First-principles data

transition-state theory on optB88-vdW//r2SCAN+rVV10 gives the reaction O-[C6H11]* + HfCl4 → O-HfCl3* + [C6H11]Cl at a full inhibitor layer of 3-hexyne (bound by hexyne + H* → C6H11*; 3.1 per nm²), less one molecule per cell, on TiN(111) ending in a complete oxygen layer at the would-be nitrogen sites, with every third O atom bonded to H (1.62 nm² surface unit cell, gas-phase pressure of 10 Pa) (remark: not checked against measurements; from a constrained structure, not a true saddle; with estimated vibrations) a log10 of the first-order rate constant for reaction of the adsorbed species, in s⁻¹, at 250 °C of -24.4.

optB88-vdW//r2SCAN+rVV10 gives the reaction [C4H9S]* + Ru(tmm)(CO)3 → [C4H9S]Ru(tmm)(CO)2* + CO (Ru(tmm)(CO)3 = tricarbonyl(trimethylenemethane)ruthenium) at a full inhibitor layer of butanethiol (bound by BuSH → C4H9S* + H*; 0.8 per nm²) on adsorbate-free amorphous HfO2 (1.19 nm² of surface per supercell) (remark: not checked against measurements; one patch of a glass that a learned potential made) a reaction energy to the adsorbed products, relative to the separated reactants of -0.52 eV and a reaction energy to the fully separated products, referenced to the separated reactants of -0.22 eV.

r2SCAN+rVV10 gives the reaction O-[C3H9Si]* + Mn(iPr-amd)2 → O-Mn(iPr-amd)* + [C3H9Si]iPr-amd (Mn(iPr-amd)2 = bis(N,N'-diisopropylacetamidinato)manganese) at a full inhibitor layer of (dimethylamino)trimethylsilane (bound by SiMe3(NMe2) + H* → SiC3H9* + C2H7N; 2.8 per nm²), less one molecule per cell, on amorphous SiO2 with 4.1 OH per nm² (1.45 nm² cell) (remark: an unconfirmed saddle; one patch of a glass that a learned potential made; the slab has a lower form) a d_TS(Si–N), reacting atoms of 2.54 Å, a d_TS(Mn–O), reacting atoms of 3.27 Å, a d_TS(Si–O), reacting atoms of 1.85 Å, a shorter of the two Mn-N distances involved in the reaction at the transition state of 2.13 Å and a longer of the two reacting Mn-N distances at the TS of 2.16 Å.

transition-state theory on optB88-vdW//r2SCAN+rVV10 predicts that the reaction CH3O3S* → CH3O2S* + O* at a full inhibitor layer of methanesulfonic acid (bound by MeSO3H → CH3SO3* + ½ H2; 5.7 per nm²) on clean Ru(0001) surface (1.57 nm² of surface per supercell) (remark: r2SCAN+rVV10 missed its lab check on layers' densities and losses; faster ways of decomposing weren't searched; the product can fall back, so it assumes a further step that takes 1 s; the products may lie far above their lowest places; with estimated vibrations) has a log10 of net reaction events per site per second at 150 °C, disregarding competing reactions of -10.2, a log10 of net reaction events per site per second at 250 °C, disregarding competing reactions of -8.0, a log10 of net reaction events per site per second at 350 °C, disregarding competing reactions of -6.4 and a log10 of net reaction events per site per second at 450 °C, disregarding competing reactions of -5.3.

transition-state theory on optB88-vdW//r2SCAN+rVV10 predicts that the reaction [C6H6N]* + HfCp(OMe)3 → OMe* + [C6H6N]Hf(C5H5)(OMe)2 (HfCp(OMe)3 = (cyclopentadienyl)trimethoxohafnium) at a full inhibitor layer of aniline (bound by aniline → C6H6N* + ½ H2; 5.4 per nm²) on clean Cu(111) surface (1.48 nm² surface unit cell, gas-phase pressure of 10 Pa) (remark: not checked against measurements; a surface atom is drawn up, over an unknown barrier; no saddle was found; the products lie above the transition state; with estimated vibrations) has a lg of the reactive collision probability at the surface at 250 °C of -16.7.

r2SCAN+rVV10 predicts that the reaction Hf(NMe2)4 → C8H23HfN4* + H* (by C-H scission; Hf(NMe2)4 = tetrakis(dimethylamido)hafnium) at a full inhibitor layer of acetone (bound by acetone → C3H5O* + ½ H2; 4.7 per nm²) on clean W(110) surface (1.48 nm² of surface per supercell) (remark: an unconfirmed saddle) has a Bader charge of the reacting W atom at the transition state of 0.35 e, a Bader charge of the reacting C atom at the transition state of 0.46 e and a Bader charge of the reacting H atom at the transition state of -0.27 e.

transition-state theory on optB88-vdW//r2SCAN+rVV10 predicts that the reaction MoCl5 → MoCl5* (between the inhibitors) at a full inhibitor layer of butanal (bound by butanal → C4H7O* + ½ H2; 6.1 per nm²), less one molecule per cell, on clean Co(0001) surface (1.47 nm² surface unit cell, gas-phase pressure of 10 Pa) (remark: not checked against measurements; from a constrained structure, not a true saddle; the adsorbed precursor is ionized, so this holds only at about one per cell; the inhibitors move aside, over an unknown barrier; the product can fall back, so it assumes a further step that takes 1 s; the reference layer relaxed to a lower form; the top may be a constrained point on the way into the layer; with estimated vibrations) has a log10 of net reaction events per site per second at 250 °C, disregarding competing reactions of -3.3, a log10 of net reaction events per site per second at 400 °C, disregarding competing reactions of -5.7 and a log10 of net reaction events per site per second at 550 °C, disregarding competing reactions of -7.2.